{"compound": "α-quartz SiO₂", "system": "zinc substituting for silicon (Zn_Si)", "method": "HSE06", "remark": "this charge state isn't settled", "nearest-neighbour Zn–O distance, charge state 0 [Å]": 1.78, "zinc displacement from the lattice site in the 0 charge state [Å]": 0.36, "nearest-neighbour Zn–O distance, charge state -1 [Å]": 1.84, "zinc displacement from the lattice site in the -1 charge state [Å]": 0.13, "nearest-neighbour Zn–O distance, charge state -2 [Å]": 1.90, "zinc displacement from the lattice site in the -2 charge state [Å]": 0.19}